With PBE+D3, we obtain for the (001) surface of GeSiO4 [P-421m] (11.2 Å film) an electron affinity (EA) of 5.44 eV.
With HSE06@PBE, we obtain for a (11$\bar{2}$0)-oriented surface of trigonal Al$_{3}$P$_{2}$As [#156] (7.8 Å film) an electron affinity (EA) of 4.09 eV.
With PBE0@PBE, we obtain for a thin film exposing the (0001) face of SiO$_{2}$ (about 7 Å thick, with S for the outermost O) an electron affinity (EA) of 3.51 eV.
With PBEsol, we obtain for a (001)-oriented surface of tetragonal ZrGeO$_{4}$ [#88] (7.9 Å film) an electron affinity (EA) of 3.62 eV.
Calculations on a sheet of 1T-HfS2 [P-3m1] (2 layers) with LDA yield an electron affinity (EA) of 5.48 eV.
Calculations on an ultrathin sheet of 3R-MoS$_{2}$ [#160] (2 layers) with PBE (remark: doubtful) yield an electron affinity (EA) of 4.06 eV. In experiments on MoS2 (P63/mmc), the electron affinity is 4 eV.
With HSE06@PBE, we obtain for a (001)-oriented surface of orthorhombic BiPO$_{4}$ [#63] (10.8 Å film) an electron affinity (EA) of 2.91 eV.
With PBE, we obtain for a (101)-oriented surface of tetragonal TlSe (8.1 Å film) an electron affinity (EA) of 4.06 eV.
Calculations on a (110)-oriented surface of cubic MgO [#225] (7.5 Å film) with LDA yield an electron affinity (EA) of 3.11 eV. Experimentally, MgO (rocksalt, Fm-3m) has an electron affinity of 0.85 eV (300 K).
With HSE03, we obtain for an ultrathin sheet of trigonal Pt$_{4}$SeS$_{7}$ [#156] (1 layer) (remark: doubtful) an electron affinity (EA) of 4.49 eV.
With PBEsol, we obtain for a (010)-oriented surface of orthorhombic TiGeO$_{4}$ [#65] (6.4 Å film) an electron affinity (EA) of 6.10 eV.
With PBE, we obtain for a (001)-oriented surface of orthorhombic Sb$_{2}$O$_{3}$ [#56] (10.8 Å film) an electron affinity (EA) of 3.11 eV.
Calculations on an ultrathin sheet of InSbSe$_{3}$ with r2SCAN (remark: doubtful) yield an electron affinity (EA) of 4.45 eV.
With HSE06, we obtain for a (001)-oriented surface of monoclinic GeSiN$_{2}$O [#4] (9.6 Å film) an electron affinity (EA) of 3.24 eV.
With HSE06, we obtain for a (11$\bar{2}$0)-oriented surface of rhombohedral TiSiC$_{2}$ [#160] (9.5 Å film) an electron affinity (EA) of 3.13 eV.
With PBE+D3, we obtain for a (100) film of SnO2 (about 11 Å thick) an electron affinity (EA) of 6.63 eV.
Calculations on a (110)-oriented surface of tetragonal NaC [#142] (7.2 Å film) with PBE+D4 yield an electron affinity (EA) of 1.63 eV.
Calculations on a (100)-oriented surface of orthorhombic InGaN$_{2}$ [#31] (8.4 Å film) with RPBE yield an electron affinity (EA) of 4.17 eV.
Calculations on a thin film exposing the (0001) face of CdSnO$_{3}$ (about 15 Å thick (on the ordered crystal's own axes), with Zn for the outermost Cd) with HSE06@PBE yield an electron affinity (EA) of 5.00 eV.
Calculations on a (110)-oriented surface of chalcopyrite CdSiAs$_{2}$ (6.3 Å film) with LDA yield an electron affinity (EA) of 4.83 eV. Experiment gives CdSiAs2 (chalcopyrite, I-42d) an electron affinity of 3.85 eV.
Calculations on a (11$\bar{2}$0)-oriented surface of rhombohedral In$_{2}$GaAl$_{2}$As$_{5}$ [#160] (8.3 Å film) with LDA yield an electron affinity (EA) of 4.15 eV.
Calculations on an ultrathin sheet of SnGeS$_{2}$Se$_{2}$ with rev-vdW-DF2 (remark: doubtful) yield an electron affinity (EA) of 5.86 eV.
With WC, we obtain for a (11$\bar{2}$0)-oriented surface of rhombohedral AlInO$_{3}$ [#161] (10.3 Å film) an electron affinity (EA) of 4.75 eV.
With HSE06@PBE, we obtain for the (110) surface of CaMgGe [F-43m] (9.6 Å film) an electron affinity (EA) of 2.75 eV.